Simulation summary

| Compound | Symmetry | System | Functional | Remark | Result |
|---|---|---|---|---|---|
| MoTaS₄ | P-6m2 | - | optB88-vdW | - | density of electronic states g(E) within roughly 0.4 eV on either side of the Fermi level 0.336 states/eV per atom |
| Sn₂Ti₂S₇Te | Pm | - | LDA | doubtful | density of electronic states g(E) within roughly 0.4 eV on either side of the Fermi level 0.179 states/eV per atom |
| CaIrO3 | Cmcm | - | GGA-PBE | - | density of electronic states g(E) within roughly 0.4 eV on either side of the Fermi level 0.478 states/eV per atom; spin polarisation of the electronic states near the Fermi level -15.34 %; max. atomic spin moment m_s 0.405 μ_B |
| Th₄AsP₃ | Im-3m | Ge on the As site, 1/4 substitution | r2SCAN+SOC | - | density of electronic states g(E) within roughly 0.4 eV on either side of the Fermi level 0.671 states/eV per atom |
| Cd4Se3S | Pm-3m | - | GGA-PBEsol | - | density of electronic states g(E) within roughly 0.4 eV on either side of the Fermi level 0.136 states/eV per atom |
| Hf2Ti3CN4 | R-3m | Nb substituting for Ti (site 2 of 2), 1 in 12 | r²SCAN | - | density of electronic states g(E) within roughly 0.4 eV on either side of the Fermi level 0.351 states/eV per atom |
| MoVS₂Se₂ | P-6m2 | neutral Mo antisite on the vanadium site, 24-site supercell | optB88-vdW | - | density of electronic states g(E) within roughly 0.4 eV on either side of the Fermi level 0.329 states/eV per atom; spin polarisation of the electronic states near the Fermi level -8.16 %; net μ_spin per cell 1.215 μ_B; max. atomic spin moment m_s 0.398 μ_B |
| SnHfSe₃Te | P3m1 | - | rev-vdW-DF2 | - | density of electronic states g(E) within roughly 0.4 eV on either side of the Fermi level 0.152 states/eV per atom |